Computed values

PBEsol predicts that a neutral O vacancy (site 3 of 5) in PbBAsO5 (space group P31) (24-atom cell, from the pure elements) has a formation energy E_f of 1.52 eV.

MACE-MPA-0 (machine-learned potential) gives Ge_Sn (q = 0) in Sn2Ge3Si3 (space group Amm2, orthorhombic) (vs. pure elements, 32 atoms/cell) a formation energy E_f of -0.18 eV.

PBEsol gives V_Zn (q = 0) (4-fold site) in Zn3Zr2 (space group P4/mbm, tetragonal) (supercell of 30 atoms, under zirconium-rich conditions) a formation energy E_f of 1.93 eV.

rev-vdW-DF2 predicts that Ga_Rh (q = 0) in Ga3PdRh2Sc3 (space group P31m, trigonal) (vs. pure elements, 27 atoms/cell) (remark: doubtful: it includes the strain energy of another functional's geometry) has a formation energy E_f of 0.60 eV.

BEEF-vdW predicts that a neutral Fe vacancy in LaFe4Cu3O12 (space group Im-3) (40-atom cell, from the pure elements) (remark: doubtful: it includes the strain energy of another functional's geometry) has a formation energy E_f of 3.65 eV.

HSE06 gives Sb_Bi (q = 0) (site 1 of 2) in GeBiSbTe4 (space group P2, monoclinic) (vs. pure elements, 28 atoms/cell) (remark: doubtful: it includes the strain energy of another functional's geometry) a formation energy E_f of 0.28 eV.

PET-OMat-S (machine-learned potential) gives Sb_Ga (q = 0) (site 3 of 5) in Al3Ga5Sb8 (space group Cm, monoclinic) (vs. pure elements, 48 atoms/cell) a formation energy E_f of 1.55 eV.

r²SCAN+SOC predicts that Ca_Ba (q = 0) in Ca3Sr2Ba2 (space group R-3m, rhombohedral) (vs. pure elements, 28 atoms/cell) (remark: doubtful: it includes the strain energy of another functional's geometry) has a formation energy E_f of 0.09 eV.

TM gives V_O (q = 0) (next to 1 Cd and 3 Sc) in ZnCdSc4O8 (space group F-43m, cubic) (vs. pure elements, 28 atoms/cell) (remark: doubtful: it includes the strain energy of another functional's geometry) a formation energy E_f of 4.84 eV.

PBEsol gives V_Os (q = 0) in OsPbO3 (space group I41/amd, tetragonal) (vs. pure elements, 40 atoms/cell) a formation energy E_f of 2.33 eV.

r²SCAN+SOC gives V_Si (q = 0) in Zr4SiC2 (space group P21/m, monoclinic) (vs. pure elements, 28 atoms/cell) (remark: doubtful: it includes the strain energy of another functional's geometry) a formation energy E_f of 2.89 eV.

HSE06 gives V_Ir (q = 0) in AuIr2Te4 (space group Fd-3m, cubic) (vs. pure elements, 56 atoms/cell) (remark: doubtful: it includes the strain energy of another functional's geometry) a formation energy E_f of 3.01 eV.

PET-OMAD-S (machine-learned potential) gives La_i (q = 0) in TlLa2NaTe4 (space group P2/m, monoclinic) (vs. pure elements, 32 atoms/cell) a formation energy E_f of -0.35 eV.

PBEsol predicts that V_O (q = 0) (6-fold site) in tetragonal NbSrO3 (vs. pure elements, 40 atoms/cell) has a formation energy E_f of 6.16 eV.

SG4 predicts that V_Cu (q = 0) in CuPdLa2Ge2 (space group P-6m2, hexagonal) (vs. pure elements, 24 atoms/cell) (remark: doubtful: it includes the strain energy of another functional's geometry) has a formation energy E_f of 1.14 eV.

r2SCAN predicts that a neutral As vacancy in RbNaCuAs (space group P21/m) (32-atom cell, from the pure elements) has a formation energy E_f of 3.73 eV.